| Crystal | Symmetry | System | Theory | Result |
|---|---|---|---|---|
| BiMnVO5 | P-1 | - | r2SCAN+U and HSE06 | electronic dielectric constant 4.52; lattice contribution to the static dielectric constant 11.7; refraction index 2.13; birefringence 0.166; below-bandgap Fresnel reflectance 0.130; electronic polarizability α_e 14.6 Å³ per formula unit |
| tetragonal Hf3Ni4Bi2Sb2 | I-42m | at 600 K | DFT-r2SCAN | wavenumber below which vibrational modes carry 50% of the heat current 43 cm⁻¹; wavenumber below which vibrational modes carry 90% of the heat current 102 cm⁻¹ |
| cubic magnesium scandium sulfide | Fd-3m | p-type transport | HSE06 + SOC | Seebeck coefficient S at T = 600 K and doping concentration 1e+18 cm⁻³ 677 uV/K; Seebeck coefficient S at T = 600 K and doping concentration 1e+19 cm⁻³ 479 uV/K; Seebeck coefficient S at T = 600 K and doping concentration 1e+20 cm⁻³ 287 uV/K; Seebeck coefficient S at T = 600 K and doping concentration 1e+21 cm⁻³ 125 uV/K |
| V2B3 | Cmcm | - | DFT-r2SCAN | α_V/3 at 100 K 1.3 ppm/K; α_V/3 at 200 K 3.9 ppm/K; α_V/3 at 300 K 5.6 ppm/K; α_V/3 at 400 K 6.6 ppm/K; α_V/3 at 500 K 7.2 ppm/K; α_V/3 at 700 K 7.9 ppm/K |
| orthorhombic Ti3Sn | - | - | DFT-r2SCAN | frequency of the highest phonon mode 269 cm⁻¹; mean vibrational frequency 180 cm⁻¹; Debye temperature Θ_D based on the mean phonon frequency ⟨ω⟩ 345 K; largest phonon DOS gap 0 cm⁻¹; zero-point energy 33.4 meV per atom; isochoric specific heat capacity (298 K) 0.356 J/g·K |
| IrBiP | P21/c | - | DFT-r2SCAN | lattice vibrational free energy at 50 K 37 meV per atom; lattice vibrational free energy at 100 K 33 meV per atom; lattice vibrational free energy at 200 K 16 meV per atom; lattice vibrational free energy at 298 K -12 meV per atom; lattice vibrational free energy at 600 K -138 meV per atom; lattice vibrational free energy at 1000 K -364 meV per atom |
| KCu(CO3)F | Pmc21 | - | DFT-r2SCAN | pressure coefficient of the highest-frequency mode 5.7 cm-1/GPa; Grüneisen parameter γ_i of the highest-wavenumber mode 0.21; lowest mode Grüneisen parameter γ_i, excluding modes below 50 cm-1 0.02; bulk modulus B 58 GPa |
| hexagonal La3CrWO6S3 | P6_3/m | at 300 K | DFT-r2SCAN | a-axis lattice thermal conductivity 2.6 W/m-K; κ_ph ∥ b 2.6 W/m-K; c-axis phonon thermal conductivity k_ph 5.1 W/m-K |